Simulation summary

Calculations on SbBr3(cr) (molecular crystal, space group Pnma, Z = 4) with rev-vdW-DF2 (remark: the crystal's vibrations may need more k-points) yield a lowest optical phonon frequency at Γ of 22 cm^-1.